Calculated properties

At the DFT (r2SCAN) level, Am₅LaN₆ [C2/m] shows a volume of 16.1 Å³/atom.